α-cristobalite SiO2(101) with 4.9 single silanols per nm², reaction O-SiHCl2* + NH3 → O-SiHCl(NH2)* + HCl (co-reactant's ligand exchange; following O-H* + SiHCl3 → O-SiHCl2* + HCl; the grafted Si is bonded to one O of the surface), 1.63 nm² cell by r²SCAN+rVV10 (remark: this method missed its lab check on barriers) => activation barrier from the adsorbed state 0.49 eV, relative energy of the transition state (zero = separated reactants) -0.26 eV, reverse barrier (from the adsorbed state) 0.35 eV, overall energy barrier including desorption (largest rise from any state to a later one) 0.93 eV
Si(100)-(2×1), with one H on each dimer atom, reaction Si-H* + Mo(C6H6)2 → Si-Mo(C6H6)(C6H6·H)*, 1.18 nm² cell by rev-vdW-DF2//r²SCAN+rVV10 (remark: r2SCAN+rVV10 missed its lab check on barriers; a lower path may exist) => E_a from the adsorbed state 2.08 eV